crystal & space group & case & theory & remark & result \\
\hline
Bi3SbSe6 & - & sheet & HSE06@PBE & doubtful & valence band maximum below the vacuum level 6.02 eV \\
Zr2AlC MAX phase & P63/mmc & neutral Zr-on-Al antisite, 32-atom cell, from the pure elements & PBEsol & - & E$_{form}$ 0.91 eV \\
(0 0 1)-oriented tetragonal diiron silicide surface & I4/mmm, tetragonal & 4.4 Å thick film & WC & - & mean density of states in a window of roughly ±0.2 eV centred on E$_{F}$ 1.089 states/eV per atom; spin polarisation near the Fermi level -44.61 %; maximum local spin moment 1.938 μ_B \\
monoclinic ordered Sn$_{0.5}$Ge$_{2}$Si$_{0.5}$N$_{4}$ & Pm, monoclinic & neutral Cu interstitial (Cu$_{\mathrm{i}}$), pure-element reservoirs, 28-atom supercell & PBEsol & - & E$_{form}$ 2.24 eV \\
(1 0 0)-oriented orthorhombic mercuric sulfate surface & Pmn2$_{1}$, orthorhombic & 16.4 Å thick film & LDA & - & γ$_{surf}$ 0.48 J/m^2 \\
SnPtSe$_{2}$S$_{2}$ & - & 2D sheet & HSEsol & - & valence band maximum below the vacuum level 6.06 eV \\
rhombohedral ScBi$_{2}$FeO$_{6}$ & R3, rhombohedral & - & r2SCAN & not the ground state & maximum local spin moment 3.857 μ_B \\
orthorhombic TiTaSi$_{4}$ & F222, orthorhombic & substitutional Mo impurity at the Ti site (MoTi), 1 out of 6 & PBEsol & - & energy of substitution 0.76 eV \\
cubic Mg$_{4}$Cu$_{3}$AuSn$_{4}$ & P$\bar{4}$3m, cubic & - & PBE & - & calculated density 6.316 g/cc; mean nearest-neighbour distance 2.713 angstrom; cell parameter a 6.319 angstrom; mean nearest-neighbour (NN) distance of copper for a coordination number of 8 2.719 angstrom; mean nearest-neighbour (NN) distance of gold for a coordination number of 8 2.792 angstrom \\
hexagonal Na$_{6}$HgSb & P$\bar{6}$m2, hexagonal & neutral O interstitial (O$_{\mathrm{i}}$), periodic cell with 24 atoms & PBEsol & - & mean density of states in a window of roughly ±0.4 eV centred on E$_{F}$ 0.332 states/eV per atom \\
α-MoSi2 & I4/mmm & (001) surface, 3.9 Å film & vdW-DF-cx & - & mean density of states in a window of roughly ±0.2 eV centred on E$_{F}$ 1.266 states/eV per atom \\
Zn3S2Se & R3m & neutral Se vacancy, 24-atom cell, from the pure elements & MACE-MPA-0 (machine-learned potential) & - & E$_{form}$ 3.48 eV \\